Simulation summary

[r²SCAN] Heusler Pd2ZrAl (space group Fm-3m): cell volume per atom = 16.6 Å3/atom